Computed values

Formula & Case & Theory & Remark & Result \\
\hline
the reaction TaBr5* → TaBr4* + Br* on Si-terminated TaSi2(10-12) precovered with 7.9 Cl per nm² & 1.53 nm² cell & RPBE//rev-vdW-DF2 & the surface itself rearranges; counts from the reactant's rearranged layer; the top may be too high, as its layer is in a higher form than the reactant's; may include a further rebuilding of the surface; the clean surface was searched harder than the layer; it binds differently on the clean surface & change in transition-state energy from the clean surface, with both energies relative to the gas 1.73 eV \\
non-crystalline In-Zn oxide of metal composition In:Zn = 2:1 & O atom (of a hydroxyl; neighbours In at 2.25 Å (which has 5 O), In at 2.29 Å (6 O), In at 2.32 Å (6 O); H at 0.971 Å; 0.97 Å from the defect) at interstitial H (charge +1; as a hydroxyl; nearest metals Zn at 2.4 Å, In at 2.6 Å, Zn at 2.8 Å, In at 2.9 Å and In at 2.9 Å), broadened by 1 eV, energy scale aligned to the experimental peak of ZnO & r2SCAN with half a core hole & such values missed their lab check; a learned potential made the glass & oxygen K-edge XAS onset (0.25 Mb cross-section threshold) 533.38 eV; center of mass of the O K-edge XAS spectrum between 528 and 548 eV 539.69 eV; O K-edge XAS peak position (1st of 3 peaks) 535.3 eV; energy of the 2nd of 3 peaks in the O K-edge XANES 539.0 eV; hν at O K-edge XAS peak 3 of 3 543.8 eV \\